DFT results

| Compound | Symmetry | Case | Method | Vacuum work function [eV] |
|---|---|---|---|---|
| HfCrSi(100) slab | #62 | slab thickness = 13.3 Å | vdW-DF2 | 3.9 |
| Mg3Y3AgZn2(10-10) slab | #189 | slab thickness = 19.4 Å | DFT-PBEsol | 3.2 |
| YScCu(100) slab | #129 | slab thickness = 11.1 Å | DFT-PBEsol | 3.1 |
| SrRuZnP(100) slab | #129 | slab thickness = 11.8 Å | r2SCAN+D3(BJ)-ATM | 3.5 |
| L21 HfNi2Ga(110) slab | - | slab thickness = 8.5 Å | DFT-PBEsol | 4.1 |
| Zr2Ni2GeSb(110) slab | #122 | slab thickness = 6.3 Å | HISS | 4.0 |
| ZrPtGe(11-20) slab | #186 | slab thickness = 4.3 Å | optPBE-vdW | 4.6 |
| La2PdAl6 | - | (10-10) thin film, approximately 10 Å thick, indexed in the ordered unit cell, with Zn on the outermost Al sites | DFT (r2SCAN) | 2.9 |
| TaNb10(001) slab | #12 | slab thickness = 14.1 Å | DFT-PBEsol | 3.7 |
| CuAl2-type FeGe2(100) slab | - | slab thickness = 11.6 Å | DFT-PBEsol | 4.8 |
| NbW2Mo3(100) slab | #65 | slab thickness = 9.0 Å | mBEEF | 4.6 |
| BaNiSi | - | (001) thin film, approximately 8 Å thick, indexed in the unit cell of the ordered structure | DFT (r2SCAN) | 4.0 |